## NH3 adsorbed on a bare ZrN(100) slab, coverage 0.73 per nm², intact
rev-vdW-DF2 results
remark: the program warned about an electronic state
shortest N(adsorbate)-Zr(surface) bond length: 2.44 angstrom

## Ge(111):H (1 H per top Ge), etch step (*Ge)3GeH + HF(g) → (*Ge)2GeHF + *GeH (HF breaking the Ge-Ge back bond), 1.25 nm² cell
RPBE//r²SCAN+rVV10 results
remark: r2SCAN+rVV10 missed its lab check on barriers
activation barrier relative to the adsorbed reactants: 2.06 eV
energy of the transition state with respect to the infinitely separated reactants: 2.06 eV
reverse activation energy: 1.11 eV

## (Lu, Nb):HfO2, antipolar orthorhombic Pbca, Lu/(all cations) = 3.12%, Nb/(all cations) = 3.12%, stress-free, one quasi-random Hf30LuNbO64 cell
r²SCAN+rVV10 results
average volume per cation: 32.91 Å3

## amorphous 5:1:3 indium-gallium-zinc oxide, O atom (bonded to 2 In and 2 Zn; 3.12 Å from the defect) at an O vacancy holding one H (charge +1; as H on metal; the missing O was bonded to 1 Ga and 2 Zn; nearest metals Ga at 1.8 Å, Zn at 2.0 Å, Zn at 2.3 Å, Zn at 2.9 Å and Zn at 3.2 Å)
DFT-r2SCAN results
remark: such values missed their lab check; a learned potential made the glass
electric quadrupole coupling constant C_Q of the O-17 nucleus: -2.70 MHz
electric-field-gradient (EFG) asymmetry η: 0.75

## amorphous 10:1:1 indium-gallium-zinc oxide, In atom (bonded to 5 O at 2.08 to 2.16 Å), defect-free, quenched sample 3
LAK on r²SCAN geometries results
remark: such values missed their lab check, which had only other elements; a learned potential made the glass
¹¹⁵In quadrupolar coupling constant C_Q: 185 MHz

## 4H-silicon carbide [P63mc], C_Si-V_Si pair, 4H polytype, charge -1, spin 3/2, on the hexagonal site of Si and the quasi-cubic site of Si, about Cs symmetry, nucleus: Si with 4 C at 1.84 to 1.93 Å, 3.52 Å from the atom with the most spin, mean of 2 alike
r²SCAN on HSE06 geometries results
remark: the isotropic part lacks core polarization
isotropic HFCC of ²⁹Si: 8.52 MHz
²⁹Si anisotropic hyperfine parameter b (with A∥ = a + 2b): -0.33 MHz

## Ti at the Σ11 (113)[1-10] symmetric tilt grain boundary in fcc Al, one solute atom per 0.93 nm²
DFT-PBEsol results
remark: the same calculation in r2SCAN missed its lab check; may depend on the cell's size
segregation energy at the most stable site, relative to a substitutional site in bulk Al (negative = favorable segregation): -0.06 eV

## HfAl [Cmcm], V_Al
DFT-PBEsol results
remark: the same calculation in r2SCAN missed its lab check on diffusion in compounds; a lower path may exist
activation energy for migration along [010]: 5.21 eV
Q_b (formation plus migration), stoichiometric composition at 300 °C: 7.44 eV

## CH2CNHCH2/Rh(111) adsorption system
rev-vdW-DF2 results
remark: this method missed its lab check
ΔE_f (vs. CH4(g), NH3(g), H2(g)): 2.54 eV

## gas-phase dissociative ionization e⁻ + SiMe(SiH3) → SiMe + SiH3⁺ + 2 e⁻
B2GP-PLYP-D3(BJ)//ωB97X-D3(BJ) results
remark: not checked against measurements
thermodynamic threshold energy at 0 K: 10.55 eV

## an O vacancy near the interface of amorphous Al2O3 on amorphous In3GaZn2O8, 0.1 Å into the amorphous In3GaZn2O8 from interface 1, at a site bonded to 1 Al + 1 Ga + 1 In
DFT-HSE06 results
remark: one site in one model
total spin moment in charge state +1: 1 μ_B
d_min(Al-In) across the vacancy, q = +1: 3.01 angstrom
max. Hirshfeld spin per atom (In, q = +1): 0.41 μ_B

## free pair of neutral calcium and antimony atoms, lowest electronic state found, spin-unrestricted
scalar-relativistic r²SCAN results
number of unpaired electrons (n_α − n_β) at r = 1.3 Å: 1
number of unpaired electrons (n_α − n_β) at r = 1.4 Å: 1
number of unpaired electrons (n_α − n_β) at r = 1.5 Å: 1
number of unpaired electrons (n_α − n_β) at r = 1.6 Å: 1
number of unpaired electrons (n_α − n_β) at r = 1.8 Å: 1
number of unpaired electrons (n_α − n_β) at r = 2 Å: 1

## HfO2 [P21/c], cleavage on the (001) plane, baddeleyite structure, axes a < b < c, β = 100°, cut between atomic planes 0.21 Å apart, with O outermost on both sides
DFT-r2SCAN results
unrelaxed separation energy at an opening displacement of 1.05 Å: 3.176 J/m^2
unrelaxed separation energy at an opening displacement of 1.4 Å: 3.891 J/m^2
unrelaxed separation energy at an opening displacement of 1.9 Å: 4.462 J/m^2
unrelaxed separation energy at an opening displacement of 2.6 Å: 4.798 J/m^2
unrelaxed separation energy at an opening displacement of 3.6 Å: 4.939 J/m^2
energy per unit area to pull the two halves far apart without relaxation: 4.975 J/m^2

## Ni6Si2B [P-62m], r2SCAN structure
LAK + Boltzmann transport with a constant relaxation time results
remark: the same calculation in r2SCAN missed its lab check on Hall coefficients for a constant mean free path; so anisotropic that a polycrystal's value can lie far from the mean
ordinary low-field Hall coefficient R_H for B ∥ a at 295 K (negative for electrons): 1.59 ×10⁻¹⁰ m³/C
weak-field ordinary Hall constant at 295 K for a c-axis field (positive if hole-like): -1.82 ×10⁻¹⁰ m³/C
ordinary Hall coefficient R_0 in the weak-field limit at 295 K, averaged over directions (negative for electron-like carriers): 0.453 ×10⁻¹⁰ m³/C

## amorphous MoO3 with 4.1 OH per nm² (a model of molybdenum's native oxide), reaction [C6H6N]* + MoO2Cl2 → Cl* + [C6H6N]MoO2Cl at a full inhibitor layer of aniline (bound by aniline + OH* → C6H6N* + H2O; 2.7 per nm²), 1.46 nm² cell
optB88-vdW//r²SCAN+rVV10 results
remark: not checked against measurements; an unconfirmed saddle; one patch of a glass that a learned potential made
energy of the transition state with respect to the separated reactants: 0.25 eV
activation energy from the adsorbed state: 1.22 eV

## gaseous tris(tert-butoxy)(hydroxy)silane (Si(OH)(OtBu)3), Si atom (bonded to 4 O), isolated molecule
HSE06 ΔSCF on r²SCAN+rVV10 geometries results
Si 2p3/2 core ionization energy (vacuum-level reference, calibrated using one measured peak): 107.54 eV
Si 2p3/2 core-level shift with respect to Si bound to 4 H atoms in gaseous SiH4: 0.44 eV

## gaseous Sn(O)Me2, name: dimethyloxotin
binary-encounter-Bethe (BEB) theory on Hartree-Fock orbitals with an ωB97M-V threshold results
remark: not checked against measurements
total EI cross section (70 eV): 11.9 Å²
total EI cross section (100 eV): 11.5 Å²
total EI cross section (200 eV): 9.02 Å²
total EI cross section (500 eV): 5.25 Å²
total EI cross section (1000 eV): 3.17 Å²

## gaseous Al(iPr)3, name: triisopropylaluminium
ωB97M-V//ωB97X-D3(BJ) results
VIE: 8.47 eV
ionization energy (adiabatic): 7.68 eV

## CH3C adlayer on Si-terminated NiSi2(111), 1.15 nm² cell
rev-vdW-DF2 results
remark: not checked against measurements; lies above a mixture of thinner and denser layers in rev-vdW-DF2
E_form per adsorbate (mean, 1.7 nm⁻², reference states CH4(g), H2(g)): 2.48 eV
E_form per adsorbate (mean, 2.6 nm⁻², reference states CH4(g), H2(g)): 2.41 eV

## alpha-germanium monoselenide, P_Se
DD-RSH-CAM results
remark: may be too deep; this method missed its lab check
ε(-1/0) − E_v: 0.05 eV
E_c − ε(-1/0): 1.25 eV

## bare Ru(0001) versus amorphous HfO2 with 6.7 OH per nm², initial uptake of HfCl4 after the inhibitor (dimethylamino)trimethylsilane (100 Pa; a full layer wherever it stays), precursor at 10 Pa
transition-state theory on rev-vdW-DF2//r²SCAN+rVV10 (no better than guessing on published processes) results
remark: this method missed its lab check on sticking probabilities; first steps on ideal surfaces, not a film's selectivity; one patch of a glass that a learned potential made; the limits are for a further step that takes 1 s or no time; this approach missed its lab check on selectivity; uptake on HfO2 may be too high; uptake on Ru(0001) is rough
lower bound on the uptake rate on Ru(0001) relative to that on HfO2 at 150 °C, as log10: -8.9
lower bound on the uptake rate on Ru(0001) relative to that on HfO2 at 250 °C, as log10: -6.8
upper bound of log_10(r_Ru(0001)/r_HfO2), r = uptake rate, at 150 °C: -3.3
upper bound of log_10(r_Ru(0001)/r_HfO2), r = uptake rate, at 250 °C: -2.2

## gas-phase dissociative ionization e⁻ + WPhCl5 → WPhCl4⁺ + Cl + 2 e⁻
PBE0-D3(BJ)//ωB97X-D3(BJ) results
remark: not checked against measurements
thermodynamic threshold energy at 0 K: 9.63 eV

## the gas-phase dissociative ionization e⁻ + GaMe2I → GaMeI⁺ + CH3 + 2 e⁻
B2GP-PLYP-D3(BJ)//ωB97X-D3(BJ) results
remark: not checked against measurements
thermodynamic threshold energy at 0 K: 9.72 eV

## Ru2Al3 [I4/mmm], O atoms dispersed at random in the lattice interstices, 3.0 per 100 lattice sites
DFT-PBEsol results
d_min(O–O): 2.45 angstrom
minimum O–Ru nearest-neighbor distance: 2.04 angstrom
minimum O–Al nearest-neighbor distance: 1.74 angstrom
d_min(Ru–Ru): 2.72 angstrom
minimum Ru–Al nearest-neighbor distance: 2.39 angstrom
d_min(Al–Al): 2.56 angstrom

## bare Cu(111), reaction HfCp(NMe2)3 → C11H22HfN3* + H* (by C-H scission; HfCp(NMe2)3 = (cyclopentadienyl)tris(dimethylamido)hafnium) at a full inhibitor layer of 1,3-dimethylimidazol-2-ylidene (bound by IMe → C5H7N2* + ½ H2; 3.4 per nm²), 1.48 nm² cell, gas at 10 Pa
transition-state theory on optB88-vdW//r²SCAN+rVV10 results
remark: not checked against measurements; the inhibitors move aside, over an unknown barrier; with estimated vibrations
Arrhenius activation energy for reaction from the adsorbed state (250 °C): 1.84 eV
log10 of the forward rate constant from the adsorbed state (s⁻¹) at 250 °C: -5.0
log10 of the probability of reaction per gas-surface collision at 250 °C: -15.4

## the reaction MoCp(CO)2* → MoCp(CO)* + CO* on Mo(321)
harmonic transition-state theory on rev-vdW-DF2 results
remark: this method missed its lab check on barriers; the saddle has no imaginary mode on a rigid slab
log10 of the rate constant of the forward reaction in s⁻¹ at 200 °C: 10.2
log10 of the rate constant of the forward reaction in s⁻¹ at 300 °C: 10.7
log10 of the rate constant of the forward reaction in s⁻¹ at 400 °C: 11.0
log10 of the reverse rate coefficient in s⁻¹ per surface site at 300 °C, for unit coverages of the reacting species: 7.1

## aqueous cleavage of the Ge-Ge bond of Ge(GeH3)(OH)2-GeH3 (a cluster model of germanium) by HF with acetic acid, 3 further explicit waters, etchant at 1 mol/L, its parts already together, associative path
PBE0-D3(BJ)/SMD//B3LYP-D4 results
remark: this method missed its lab check
free energy of the pre-reaction complex with respect to the isolated reactants at 25 °C: 7.6 kJ mol⁻¹
ΔG‡(TS1) relative to separated reactants (Ge–F formation + 2 H transfers, 25 °C): 51.0 kJ mol⁻¹
Gibbs free energy of the first intermediate (adduct) relative to the separated reactants at 25 °C: 12.8 kJ mol⁻¹
relative Gibbs free energy of transition state 2 at 25 °C (Ge–Ge bond cleavage and H transfer, separated reactants taken as zero): 128.6 kJ mol⁻¹
Gibbs free energy of the second intermediate (bond cleaved, new group on the central atom) relative to the separated reactants at 25 °C: 118.3 kJ mol⁻¹
free energy of the third transition state (2 hydrogen transfers) relative to the isolated reactants at 25 °C: 122.6 kJ mol⁻¹

## amorphous SiO2 with 4.1 OH/nm², reaction CH3O3S* + H2 → MeSO3H + H* at a full inhibitor layer of methanesulfonic acid (bound by MeSO3H + OH* → CH3SO3* + H2O; 3.4 per nm²), 1.45 nm² cell
optB88-vdW//r²SCAN+rVV10 results
remark: r2SCAN+rVV10 missed its lab check on layers' densities and losses; one patch of a glass that a learned potential made; the slab has a lower form
activation energy from the adsorbed state: 1.85 eV
energy of the transition state with respect to the separated reactants: 1.69 eV
final-state energy with products adsorbed, relative to reactants at infinite separation: 0.53 eV
ΔE_r for non-interacting reactants going to non-interacting products: 1.34 eV
desorption energy E_des of the gas-phase product: 0.82 eV

## gas-phase dissociation Ir(acac)(CO)⁺ → Ir(acac)⁺ + CO, acac: acetylacetonato
ωB97M-V//ωB97X-D3(BJ) results
remark: not checked against measurements; far from the other functionals
ΔE_diss(0 K): 2.30 eV

## ion-pair production in the gas phase (e + SiF3(NH3) → SiF2(NH3)⁺ + F⁻ + e)
CCSD(T)//ωB97X-D3(BJ) results
remark: not checked against measurements
thermodynamic threshold energy at 0 K: 8.94 eV

## H12Si108 model of a-Si:H with 10% H, reaction Si-Si + NH3 → Si-NH2 + H-Si of one molecule with one Si-Si bond, at one 2.33 Å bond picked as typical, with the attacked Si bonded to 4 Si, and the leaving Si to 4 Si at angles of 98°, 99° and 102° to the bond
r²SCAN+rVV10 results
remark: this method missed its lab check on reaction energies; a learned potential made the glass; other bonds change too; some cells of the glass have a lower form
reaction energy relative to the gas-phase molecule and the pristine glass (negative = exothermic): 1.42 eV

## entrance-channel complex of the protolysis Zn(C2H5)2(g) + CH3CH(CH3)OH(g) → Zn(CH3CH(CH3)O)(C2H5)(g) + C2H6(g), singlet
ωB97M-V//ωB97X-D3(BJ) results
remark: not checked against measurements
ΔH(298 K) relative to separated reactants: -32.8 kJ mol⁻¹